Simulation summary

* MgGeN₂ (space group R3m): GGA-PBEsol (remark: doubtful: the gap is so narrow that the bands may be inverted) harmonic average of the effective mass of holes over crystal directions 0.284 m0
* InGa₂Al₃As₂P₄ (space group P1): GGA-PBEsol harmonic average of the effective mass of holes over crystal directions 0.224 m0, enthalpy of mixing ΔH_mix from the Cm end members InGa₂Al₃P₆ and InGa₂Al₃As₆ 4.464 meV/atom
* Al₃InAs₂Sb₂ (space group Fmm2): r2SCAN+D3(BJ) harmonic average of the effective mass of holes over crystal directions 0.184 m0
* SrHCl (space group P4/nmm): GGA-PBE (remark: doubtful) harmonic average of the effective mass of holes over crystal directions 7.136 m0
* InAlO₃ (space group C2/m): GGA-PBEsol (remark: doubtful) harmonic average of the effective mass of holes over crystal directions 5.056 m0
* Al₆Ga₂P₇Sb (space group Cm): GGA-PBE harmonic average of the effective mass of holes over crystal directions 0.292 m0, enthalpy of mixing ΔH_mix from the Cm end members Ga₈P₇Sb and Al₈P₇Sb 1.535 meV/atom
* Ga₂Al₃P₂As₃ (space group Cm): GGA-PBEsol harmonic average of the effective mass of holes over crystal directions 0.224 m0, G_VRH 43.75 GPa, Hill-averaged Young's modulus 110.3 GPa, Poisson's ratio (Hill) 0.260, theoretical Vickers hardness (Hv, empirical model) 6.606 GPa
* In₄Ga₂ScAlN₈ (space group C2): LDA (remark: doubtful) harmonic average of the effective mass of holes over crystal directions 0.473 m0
* Cs₂NaAgF₆ (space group I4/mmm): AM05 (remark: doubtful) harmonic average of the effective mass of holes over crystal directions 7.707 m0
* Sc4GaN5 (space group C2/m): GGA-PBE harmonic average of the effective mass of holes over crystal directions 0.444 m0
* Sc₂AlGaO₆ (space group R3): WC (remark: doubtful) harmonic average of the effective mass of holes over crystal directions 1.293 m0
* ordered Hf₀.₂Zr₀.₈O₂ (space group I4/m): GGA-PBEsol (remark: doubtful) harmonic average of the effective mass of holes over crystal directions 0.705 m0
* In₃Ga₃S₂Se₄ (space group Cm): rev-vdW-DF2 harmonic average of the effective mass of holes over crystal directions 0.196 m0
* CdAl₂O₄ (space group Cmcm): GGA-PBEsol harmonic average of the effective mass of holes over crystal directions 1.465 m0
* GeSn₃Si₂N₈ (space group Pm): GGA-PBEsol (remark: doubtful) harmonic average of the effective mass of holes over crystal directions 8.836 m0
* alpha-HgI₂ (space group P4₂/nmc): GLLB-SC harmonic average of the effective mass of holes over crystal directions 0.500 m0 [measured: HgI2 (phase not stated): hole mass 1.03 m_e (single crystal, in the basal plane, 1.2 K, cyclotron resonance)]